Calculated properties

| compound | symmetry | system | theory | result |
|---|---|---|---|---|
| In2AlGaS4 | C2 | - | DFT (PBEsol) | hole mass (harmonic mean over directions) 0.491 m_e; shear modulus (Hill average) 10.64 GPa; Young's modulus (Hill average) 27.69 GPa; highest zone-centre vibration of the computed cell 454.1 cm⁻¹; energy of mixing from InAlS2 and InGaS2 in the P-1 structure 1.277 meV/atom; Poisson's ratio (Hill average) 0.302 |
| HfAg5 | P4/mmm | +2% biaxial strain in the (001) plane | r2SCAN meta-GGA | density of states within about 0.2 eV of the Fermi level 0.566 states/eV per atom; mean in-plane stress, positive in tension 1.198 GPa |
| orthorhombic BaIBr | Pnma, No. 62 | - | r2SCAN+D3(BJ) | lowest optical phonon at the zone centre (negative if imaginary) 47.47 cm⁻¹; mean electronic relative permittivity 3.842; long-wavelength refractive index (mean over directions) 1.960 |
| hexagonal ordered CaCuSi<sub>0.5</sub>Ge<sub>0.5</sub> | P-6m2, No. 187 | - | MS0 | formation energy -0.36 eV per atom |